First-principles data

Formula	Case	Method	Remark	Result
the aqueous cleavage of the Si-O bond of SiF2-O in the ring SiF2O(SiH2O) (a cluster model of strained SiO2) by F⁻	3 further explicit waters, etchant at 1 mol/L, associative path	r2SCAN-D4/SMD//B3LYP-D4	this method missed its lab check; the change with temperature is unreliable; rough, as its top isn't a saddle	log10 of the pseudo-first-order Eyring rate constant per bond in s⁻¹ at 80 °C and 1 mol/L etchant 6.9
F⁻-induced Si–O bond scission in Si(CH3)(OH)2–OSiH3 (low-k SiCOH cluster model) in aqueous solution	with 2 extra explicit water molecules and 1 M etchant, via an associative route	ωB97M-V/C-PCM//B3LYP-D4	this method missed its lab check; the change with temperature is unreliable	log10 of the pseudo-first-order Eyring rate constant per bond in s⁻¹ at 80 °C and 1 mol/L etchant 4.3
aqueous cleavage of the Si-C bond of Si(OH)F2-CH2SiH3 (a cluster model of SiC or SiCO) by HF with H3O⁺	1 M pre-complexed etchant, +3 explicit H2O, associative route	ωB97M-V/C-PCM//B3LYP-D4	this method missed its lab check; the change with temperature is unreliable	log10 of the reaction rate per bond in 1/s from the Eyring equation at 80 °C with the preassociated etchant complex at 1 M -10.6
the aqueous cleavage of the Si-N bond of Si(OH)3-NHSiH3 (a cluster model of silicon nitride) by HF2⁻	6 further explicit waters, etchant at 1 mol/L, associative path	r2SCAN-D4/SMD//B3LYP-D4	this method missed its lab check; the change with temperature is unreliable; ωB97M-V's Si-N barriers are far below those from measured etch rates	log10 of the pseudo-first-order Eyring rate constant per bond in s⁻¹ at 80 °C and 1 mol/L etchant 4.4
wet-etch step cleaving the Ge-H bond of Ge(GeH3)3-H (Ge cluster model) with HF2⁻ and NH4⁺ in water	3 more waters included explicitly, 1 mol dm⁻³ etchant with its components already associated, proceeds directly with no adduct	r2SCAN-D4/SMD//B3LYP-D4	this method missed its lab check; the change with temperature is unreliable; ωB97M-V's barriers for Ge and SiGe are far above those from measured etch rates	log10 of the reaction rate per bond in 1/s from the Eyring equation at 80 °C with the preassociated etchant complex at 1 M -6.5
neutral aqueous hydrolysis of Ge(SiH3)(OH)2–SiH3 (a cluster mimicking SiGe) at the Ge–Si bond	etchant at 1 mol/L, no additional explicit waters, direct adduct-free path	DLPNO-CCSD(T)/CBS//B3LYP-D4 plus ωB97M-V/SMD solvation	this method missed its lab check; the change with temperature is unreliable; ωB97M-V's barriers for Ge and SiGe are far above those from measured etch rates	per-bond log10 TST rate (rate in s⁻¹) in water alone at T = 80 °C -16.8; per-bond log10 TST rate (rate in s⁻¹) in water alone at T = 160 °C -12.1
HF-mediated Si–Ge bond scission in the SiGe model cluster Si(OH)3-Ge(SiH3)3 in water	with 3 extra explicit water molecules and 1 M etchant, via an associative route	r2SCAN-D4/SMD//B3LYP-D4	this method missed its lab check; the change with temperature is unreliable; ωB97M-V's barriers for Ge and SiGe are far above those from measured etch rates	log10 of the pseudo-first-order Eyring rate constant per bond in s⁻¹ at 80 °C and 1 mol/L etchant 3.7
the aqueous cleavage of the Hf-O bond of Hf(OH)3-OAl(OH)2(H2O) (a cluster model of doped or mixed HfO2) by H3PO4	3 further explicit waters, etchant at 1 mol/L, a path on which the metal first binds the new group	r2SCAN-D4/SMD//B3LYP-D4	this method missed its lab check; the change with temperature is unreliable; the metal has fewer neighbors than in many solids, so may react far more easily than its film; the metal may hold too few waters; ωB97M-V's barriers on metals are below measured ones; forms with a further bridge, which can be much lower, were left out	log10 of the pseudo-first-order Eyring rate constant per bond in s⁻¹ at 80 °C and 1 mol/L etchant 7.7; log10 of the pseudo-first-order Eyring rate constant per bond in s⁻¹ at 160 °C and 1 mol/L etchant 8.5
Si-Si bond cleavage in SiH(SiH3)(OH)-SiH3 (a cluster model of silicon) by NH2O⁻ in aqueous solution	with 3 extra explicit water molecules and 1 M etchant, via an associative route	r2SCAN-D4/SMD//B3LYP-D4	this method missed its lab check; the change with temperature is unreliable	log10 of the pseudo-first-order Eyring rate constant per bond in s⁻¹ at 80 °C and 1 mol/L etchant 6.2
Si–O bond cleavage by aqueous H2PO4⁻ in the low-k organosilicate cluster model Si(CH3)(OH)2-OSi(OH)3	with 3 extra explicit water molecules and 1 M etchant, via an associative route	LC-ωPBE-D3(BJ)/SMD//B3LYP-D4	this method missed its lab check; the change with temperature is unreliable	log10 of the pseudo-first-order Eyring rate constant per bond in s⁻¹ at 80 °C and 1 mol/L etchant 1.1; log10 of the pseudo-first-order Eyring rate constant per bond in s⁻¹ at 160 °C and 1 mol/L etchant 1.1
the aqueous cleavage of the Si-N bond of Si(NH2)(OH)2-N(SiH3)2 (a cluster model of silicon nitride) by OH⁻ with N(CH3)4⁺	3 further explicit waters, etchant at 1 mol/L, its parts already together, associative path	ωB97M-V/C-PCM//B3LYP-D4	this method missed its lab check; the change with temperature is unreliable; ωB97M-V's Si-N barriers are far below those from measured etch rates	log10 of the reaction rate per bond in 1/s from the Eyring equation at 80 °C with the preassociated etchant complex at 1 M 3.6
the aqueous cleavage of the Si-N bond of Si(NH2)3-NH2 (a cluster model of silicon nitride) by NH3	3 further explicit waters, etchant at 1 mol/L, associative path	PBE0-D3(BJ)/SMD//B3LYP-D4	this method missed its lab check; the change with temperature is unreliable; ωB97M-V's Si-N barriers are far below those from measured etch rates	log10 of the pseudo-first-order Eyring rate constant per bond in s⁻¹ at 80 °C and 1 mol/L etchant 2.5
Si-C scission in Si(OH)3-CF3 by H3O⁺-mediated hydrolysis in water, modelling a low-k film before or after plasma exposure	with 3 extra explicit water molecules and 1 M etchant, via an associative route	LC-ωPBE-D3(BJ)/SMD//B3LYP-D4	this method missed its lab check; the change with temperature is unreliable; probably too high, as the hydronium must stay beside the bond	log10 of the pseudo-first-order Eyring rate constant per bond in s⁻¹ at 80 °C and 1 mol/L etchant -12.7; log10 of the pseudo-first-order Eyring rate constant per bond in s⁻¹ at 160 °C and 1 mol/L etchant -10.2
the aqueous oxidation of the Si-H bond of SiH2(CH3)-H (a cluster model of hydrogen-rich SiC or SiCO) by peracetic acid	3 further explicit waters, etchant at 1 mol/L, multistep oxidation	PBE0-D3(BJ)/SMD//B3LYP-D4	this method missed its lab check; the change with temperature is unreliable	log10 of the pseudo-first-order Eyring rate constant per bond in s⁻¹ at 80 °C and 1 mol/L etchant -7.1
neutral aqueous hydrolysis of Zn(OH)(H2O)2–TeH (a cluster mimicking ZnTe) at the Zn–Te bond	hydrolysis in pure water, 3 additional explicit water molecules	ωB97M-V/C-PCM//B3LYP-D4	this method missed its lab check; the change with temperature is unreliable; the vibrations don't confirm a saddle; the metal has fewer neighbors than in many solids, so may react far more easily than its film; the metal may hold too few waters; ωB97M-V's barriers on metals are below measured ones	per-bond log10 TST rate (rate in s⁻¹) in water alone at T = 80 °C 4.5; per-bond log10 TST rate (rate in s⁻¹) in water alone at T = 160 °C 5.1
Ge-Si bond oxidation by H2O2 + HCl in water (SiGe, cluster model GeH2(SiH3)-SiH3)	microsolvated by 3 additional waters, 1 M etchant with its components preassociated, oxidation in a single step	r2SCAN-D4/SMD//B3LYP-D4	this method missed its lab check; the change with temperature is unreliable; another saddle is lower in this method; ωB97M-V's barriers for Ge and SiGe are far above those from measured etch rates	log10 of the reaction rate per bond in 1/s from the Eyring equation at 80 °C with the preassociated etchant complex at 1 M -3.3
HF-mediated Si–O bond scission in the SiO2 model cluster SiF3-OSi(OH)3 in water	with 4 extra explicit water molecules and 1 M etchant, via an associative route	r2SCAN-D4/SMD//B3LYP-D4	this method missed its lab check; the change with temperature is unreliable	log10 of the pseudo-first-order Eyring rate constant per bond in s⁻¹ at 80 °C and 1 mol/L etchant 8.9
Sn–O bond cleavage in the Sn(OH)3–OIn(OH)2(H2O) cluster (model of oxides of In, Ga, Zn or Sn such as IGZO or ITO) by aqueous HF2⁻	with 3 extra explicit water molecules and 1 M etchant, route where the new group first attaches to the metal	ωB97M-V/C-PCM//B3LYP-D4	this method missed its lab check; the change with temperature is unreliable; the metal has fewer neighbors than in many solids, so may react far more easily than its film; the metal may hold too few waters; ωB97M-V's barriers on metals are below measured ones; forms with a further bridge, which can be much lower, were left out	log10 of the pseudo-first-order Eyring rate constant per bond in s⁻¹ at 80 °C and 1 mol/L etchant 1.5
HCl-mediated Al–Sb bond scission in the AlSb model cluster AlCl2(H2O)-SbH2 in water	3 more waters included explicitly, 1 mol dm⁻³ etchant with its components already associated, proceeds directly with no adduct	ωB97M-V/C-PCM//B3LYP-D4	this method missed its lab check; the change with temperature is unreliable; the metal has fewer neighbors than in many solids, so may react far more easily than its film; the metal may hold too few waters; ωB97M-V's barriers on metals are below measured ones	log10 of the reaction rate per bond in 1/s from the Eyring equation at 80 °C with the preassociated etchant complex at 1 M 4.1
reaction in water of the OH⁻ anion with the silicon nitride model compound Si(OH)3-NHSiH3 to break the Si–N bond	microsolvated with 1 extra H2O, 1 mol·L⁻¹ etchant, associative (via adduct)	ωB97M-V/C-PCM//B3LYP-D4	this method missed its lab check; the change with temperature is unreliable; with so few waters the barrier may be far off; ωB97M-V's Si-N barriers are far below those from measured etch rates	log10 of the pseudo-first-order Eyring rate constant per bond in s⁻¹ at 80 °C and 1 mol/L etchant 4.8
Ge-O bond breaking by OH⁻(aq) in GeO2 modeled as a Ge(OH)3-OGe(OH)3 cluster	microsolvated with 1 extra H2O, 1 mol·L⁻¹ etchant, associative (via adduct)	PBE0-D3(BJ)/SMD//B3LYP-D4	this method missed its lab check; the change with temperature is unreliable; with so few waters the barrier may be far off	log10 of the pseudo-first-order Eyring rate constant per bond in s⁻¹ at 80 °C and 1 mol/L etchant 8.0
HF-containing peracetic acid (aq) oxidation of the Si-Ge bond of SiH(GeH3)(OH)-GeH3 (SiGe cluster model)	3 extra explicit H2O, preassociated etchant at 1 mol/L, multistep oxidation	LC-ωPBE-D3(BJ)/SMD//B3LYP-D4	this method missed its lab check; the change with temperature is unreliable; ωB97M-V's barriers for Ge and SiGe are far above those from measured etch rates	log10 of the reaction rate per bond in 1/s from the Eyring equation at 80 °C with the preassociated etchant complex at 1 M -2.9
wet-etch step in which aqueous HF cleaves the Si-H bond on silicon (modeled as the cluster SiH(SiH3)2-H)	with 6 extra explicit water molecules and 1 M etchant, via an associative route	ωB97M-V/C-PCM//B3LYP-D4	this method missed its lab check; the change with temperature is unreliable	log10 of the pseudo-first-order Eyring rate constant per bond in s⁻¹ at 80 °C and 1 mol/L etchant -2.2
the aqueous cleavage of the Si-H bond of Si(OSiH3)2(SiH3)-H (a cluster model of silicon's native oxide) by HF2⁻	3 further explicit waters, etchant at 1 mol/L, associative path	LC-ωPBE-D3(BJ)/SMD//B3LYP-D4	this method missed its lab check; the change with temperature is unreliable	log10 of the pseudo-first-order Eyring rate constant per bond in s⁻¹ at 80 °C and 1 mol/L etchant 1.7
wet-etch step in which aqueous H3O⁺ hydrolyzes the Si-C bond of a SiF3-CH2CH2SiH3 cluster representing SiC or SiCO	with 3 extra explicit water molecules and 1 M etchant, via an associative route	r2SCAN-D4/SMD//B3LYP-D4	this method missed its lab check; the change with temperature is unreliable; probably too high, as the hydronium must stay beside the bond	log10 of the pseudo-first-order Eyring rate constant per bond in s⁻¹ at 80 °C and 1 mol/L etchant -12.8; log10 of the pseudo-first-order Eyring rate constant per bond in s⁻¹ at 160 °C and 1 mol/L etchant -10.1
OH⁻-induced rupture of the Si–Si bond in the model silicon cluster SiH3-SiH3 in water	microsolvated with 1 extra H2O, 1 mol·L⁻¹ etchant, associative (via adduct)	DLPNO-CCSD(T)/CBS//B3LYP-D4 plus ωB97M-V/SMD solvation	this method missed its lab check; the change with temperature is unreliable; with so few waters the barrier may be far off	log10 of the pseudo-first-order Eyring rate constant per bond in s⁻¹ at 80 °C and 1 mol/L etchant 5.8
OH⁻-mediated Ge–O cleavage of Ge(OH)3-OSiH3, a cluster model of oxidized SiGe, in aqueous solution	with 6 extra explicit water molecules and 1 M etchant, via an associative route	PBE0-D3(BJ)/SMD//B3LYP-D4	this method missed its lab check; the change with temperature is unreliable	log10 of the pseudo-first-order Eyring rate constant per bond in s⁻¹ at 80 °C and 1 mol/L etchant 7.9
aqueous reaction between the OH⁻ anion and SiF3-CH2CH2SiH3 (a cluster analogue of SiC or SiCO) that breaks the Si–C linkage	with 3 extra explicit water molecules and 1 M etchant, via an associative route	PBE0-D3(BJ)/SMD//B3LYP-D4	this method missed its lab check; the change with temperature is unreliable	log10 of the pseudo-first-order Eyring rate constant per bond in s⁻¹ at 80 °C and 1 mol/L etchant -7.8
HCl etching of the In-O bond of the In(OH)2(H2O)-OZn(OH)(H2O)2 cluster (model of an In, Ga, Zn or Sn oxide, e.g. IGZO or ITO) in water	3 extra explicit H2O, [preassociated etchant] = 1 M, via initial coordination of the entering group to the metal	PBE0-D3(BJ)/SMD//B3LYP-D4	this method missed its lab check; the change with temperature is unreliable; the metal has fewer neighbors than in many solids, so may react far more easily than its film; the metal may hold too few waters; ωB97M-V's barriers on metals are below measured ones; forms with a further bridge, which can be much lower, were left out	log10 of the reaction rate per bond in 1/s from the Eyring equation at 80 °C with the preassociated etchant complex at 1 M 7.5
the aqueous cleavage of the Ge-O bond of Ge(GeH3)3-OGeH3 (a cluster model of germanium's native oxide) by F⁻	3 further explicit waters, etchant at 1 mol/L, associative path	LC-ωPBE-D3(BJ)/SMD//B3LYP-D4	this method missed its lab check; the change with temperature is unreliable; rough, as its top isn't a saddle	log10 of the pseudo-first-order Eyring rate constant per bond in s⁻¹ at 80 °C and 1 mol/L etchant -2.2
Ta–O bond breaking mediated by two HF in the Ta2O5 model compound TaO(OH)2-OTaO(OH)2 in water	3 extra explicit H2O, [preassociated etchant] = 1 M, via initial coordination of the entering group to the metal	ωB97M-V/C-PCM//B3LYP-D4	this method missed its lab check; the change with temperature is unreliable; rough, as its top isn't a saddle; the metal has fewer neighbors than in many solids, so may react far more easily than its film; the metal may hold too few waters; ωB97M-V's barriers on metals are below measured ones; forms with a further bridge, which can be much lower, were left out	log10 of the reaction rate per bond in 1/s from the Eyring equation at 80 °C with the preassociated etchant complex at 1 M -0.8
the aqueous cleavage of the Sn-O bond of Sn(OH)3-OSn(OH)2CH3 (a cluster model of a tin-oxo resist) by HF2⁻	3 further explicit waters, etchant at 1 mol/L, a path on which the metal first binds the new group	ωB97M-V/C-PCM//B3LYP-D4	this method missed its lab check; the change with temperature is unreliable; the metal has fewer neighbors than in many solids, so may react far more easily than its film; the metal may hold too few waters; ωB97M-V's barriers on metals are below measured ones; forms with a further bridge, which can be much lower, were left out	log10 of the pseudo-first-order Eyring rate constant per bond in s⁻¹ at 80 °C and 1 mol/L etchant 5.5